First-principles data

| Formula | Space group | Case | Method | Remark | Result |
|---|---|---|---|---|---|
| GdOs2Si2(100) slab | I4/mmm, no. 139 | 4.1 Å thick film | DFT-PBEsol | doubtful: the result may have an error that comes from the set-up or the analysis | largest atomic spin magnetic moment 6.893 μ_B |
| FrRb4H5(100) slab | Immm, no. 71 | 8.5 Å thick film | HISS | - | calculated direct gap Eg,dir 3.524 eV |
| Rh5Zn(101) slab | P4/mmm, no. 123 | 7.8 Å thick film | HSE12s | - | average DOS within approximately ±0.2 eV of the Fermi level 0.751 states/eV per atom |
| gurimite (barium orthovanadate) | - | Zr dopant on a Ba site (6-fold site), 16.7% Zr doping | vdW-DF2 | doubtful: the cells may differ in a second way, such as a distortion that only some of them made, so their differences needn't come from the stated change | largest atomic spin magnetic moment 1.762 μ_B |
| Sr4MgZnSb4 | Cm, no. 8 | - | DFT-PBEsol | doubtful | static relative permittivity 18.1 |
| LaPd2Al3 | P6/mmm | - | DFT-PBEsol | - | average DOS within approximately ±0.4 eV of the Fermi level 0.486 states/eV per atom |
| 2H-niobium disulfide | P6_3/mmc, no. 194 | Bi dopant on a S site, sublattice concentration 1/16 | DFT-HSE06 | doubtful: the cells may differ in a second way, such as a distortion that only some of them made, so their differences needn't come from the stated change | average DOS within approximately ±0.4 eV of the Fermi level 0.409 states/eV per atom |
| RbMnCl2Br | I4/mcm, no. 140 | neutral Mn vacancy, 40-atom supercell, elemental reference states | DFT-HSE06 | doubtful: it includes the strain energy of another functional's geometry | E_form 4.88 eV |